Compound  Symmetry  Case  Functional  Result
Ni₁₆Mg₆P₇  Fm3̄m  -  r²SCAN  volume 12 Å³/atom
(110) CsCl-type GaCo surface  -  slab: large  the study of adsorption in BEEF-vdW (on RPBE's structures)  spread of the adsorption energy of H over BEEF-vdW's ensemble 0.09 eV; spread of the adsorption energy of S over BEEF-vdW's ensemble 0.19 eV; spread of the adsorption energy of H less that of S over BEEF-vdW's ensemble 0.15 eV
Zr2NbSi2  C2/m  -  r²SCAN  mean energy of a set of vacancies 2.66 eV
Pb₂Ni₃Si  P6₃/mmc  -  r²SCAN  net magnetic moment 0.0 μB/atom